Computed values

Compound & Symmetry & System & Theory & Remark & Result \\
\hline
reaction Ti(N(CH3)2)2Cl2* → Ti(N(CH3)2)2Cl* + Cl* on Al-terminated Al3Ti(110) precovered with 8.6 C per nm² & - & 1.4 nm² surface supercell & optB88-vdW//rev-vdW-DF2 & the same calculation in rev-vdW-DF2 missed its lab check on clean surfaces' barriers; the surface itself rearranges; the layer rearranges into a higher form than its reference, and a lower one may exist; an adsorbed state may be short-lived; the layer rearranges into a lower form than its reference; the layer has a lower arrangement that the search missed; the barrier may be too high, as the path starts above the reactants' lowest state; counts from the reactant's rearranged layer; may include a further rebuilding of the surface; the barrier may be too low, as DFT didn't follow the whole path & E$_a$ of the reverse step, with the products adsorbed apart as the reference 1.32 eV \\
C on O's site with added H near the interface of amorphous Al2O3 on amorphous InGaZnO4 & - & 1.2 Å into the amorphous InGaZnO4 from interface 1 & HISS & one site in one model; a nearby site is lower; a lower state of another sort isn't counted; includes a wider rearrangement of the stack; an unsure charge correction; the passivant doesn't stay bonded at the defect; its depth differs with its charge; not checked against measurements & binding energy with respect to atomic H (positive = exothermic binding), q = +5 → +5 5.18 eV \\
reaction HCOOH* → HCO* + OH* on Ir(111) precovered with 2.5 Me-amd per nm² & - & 1.61 nm² cell, Me-amd: N,N'-dimethylacetamidinate & harmonic transition-state theory on rev-vdW-DF2 & this method missed its lab check on clean surfaces' barriers; any barrier to entering the layer is left out & log10 of the unblocked reaction probability per gas-surface encounter at 300 °C (no blocking by the layer) -1.3 \\
zinc-blende GaAs & F-43m & Ag on Ga's site, charge -1, spin 1/2, about C1 symmetry, nucleus: As with 4 Ga at 2.45 to 2.47 Å, 3.95 Å from the atom with the most spin & r2SCAN on HSE06 geometries & sensitive to the k-mesh; rough, as it's sensitive to the k-mesh & quadrupole coupling constant e²qQ/h of ⁷⁵As -5.97 MHz \\
Si–N bond scission by N(CH$_3$)$_4$⁺/OH⁻ in water for the Si(NHSiH$_3$)$_2$(NH$_2$)-NH$_2$ cluster model of silicon nitride & - & 3 more waters included explicitly, 1 mol dm⁻³ etchant with its components already associated, proceeds associatively & LC-ωPBE-D3(BJ)/SMD//B3LYP-D4 & this method missed its lab check & complexation free energy at 25 °C (reactant complex minus separated reactants) 19.8 kJ mol⁻¹; G$_{rel}$ of the 1st TS (forming Si–O bond, 25 °C, zero at separated reactants) 51.6 kJ mol⁻¹; ΔG for forming the first intermediate, an adduct, from the separate reactants at 25 °C 26.6 kJ mol⁻¹; G(INT2, adduct) − G(separated reactants) at 25 °C 11.6 kJ mol⁻¹; G$_{rel}$ of the 3rd TS (Si-N bond-breaking step, T = 25 °C, zero at isolated reactants) 19.7 kJ mol⁻¹; product-complex free energy at 25 °C, referenced to the free reactants -49.4 kJ mol⁻¹ \\
hexagonal La$_2$O$_3$ & P$\bar{3}$m1 & complex formed by hafnium replacing lanthanum and strontium replacing lanthanum (Hf$_{\mathrm{La}}$–Sr$_{\mathrm{La}}$), charge state +1, total spin 1/2, approximate point group C1 & DD-PBE0 on HSE06 geometries & a lower, rearranged state exists & sum of Hf atomic spin populations -0.01 electrons; sum of La atomic spin populations -0.01 electrons; sum of O atomic spin populations 1.02 electrons; sum of Sr atomic spin populations 0.00 electrons \\
one silicon atom on free-standing monolayer hexagonal BN with a 21.8° tilt boundary made of pentagons and heptagons, with B–B bonds & - & relaxed defect not equivalent on both faces, the upper face chosen by convention & rev-vdW-DF2 on r2SCAN+rVV10 geometries & barely checked against measurements & energy released on binding the free atom at its most stable site 1.61 eV; energy of the most stable site referenced to the pristine-sheet adatom -0.84 eV \\
CdTe & F$\bar{4}$3m & Na on Cd's site at the Te core of the Frank partial of interstitial type, b = 1/3⟨111⟩, line direction ⟨110⟩, stacking fault on (111), lowest-energy core structure found, one defect per 18.5 Å of dislocation line & HSE06 on r2SCAN geometries & the same calculation in r2SCAN missed its lab check in Si; includes the potential of a charged line, which depends on the cell & defect–dislocation binding energy for q = -1, positive for attraction 0.57 eV \\